Simulation summary

HfO2 [Pca21, orthorhombic], substitutional indium impurity at the hafnium site, charge +1, spin 1, about C1 symmetry, nucleus: O with 3 Hf at 2.11 to 2.25 Å and 1 O at 2.34 Å, 4.43 Å from the atom with the most spin; HSE (remark: a lower, rearranged state exists; the electron may be partly the host's own); p-orbital spin population in the atom's PAW sphere: 0.357 electrons